With PBE+U, we obtain for FePtAgF6 (#163) a formation energy per atom of -1.73 eV per atom.